HSE06 on r2SCAN geometries run on amorphous Ga-Zn oxide (Ga:Zn = 5:1), Ga atom (bonded to 5 O; 3.44 Å from the defect) at an O vacancy (charge 0; the missing O was bonded to 3 Ga; nearest metals Ga at 1.5 Å, Ga at 1.5 Å, Ga at 2.0 Å, Ga at 3.2 Å and Zn at 3.3 Å) (remark: such values missed their lab check; a learned potential made the glass) finished: ⁷¹Ga quadrupolar coupling constant C_Q = 26.9 MHz
LAK on r2SCAN geometries run on amorphous Ga-Zn-O with Ga:Zn = 2:1, Ga atom (bonded to 5 O; 3.50 Å from the defect) at an O vacancy (charge 0; the missing O was bonded to 2 Ga and 1 Zn; nearest metals Ga at 1.4 Å, Zn at 1.7 Å, Ga at 1.8 Å, Zn at 3.3 Å and Ga at 3.5 Å) (remark: such values missed their lab check; a learned potential made the glass) finished: ⁷¹Ga quadrupolar coupling constant C_Q = 16.8 MHz
r2SCAN with semicore states run on amorphous In-Ga oxide (In:Ga = 1:5), Ga atom (bonded to 4 O at 1.82 to 1.85 Å), defect-free, quenched sample 8 (remark: such values missed their lab check; a learned potential made the glass) finished: ⁷¹Ga quadrupolar coupling constant C_Q = -11.4 MHz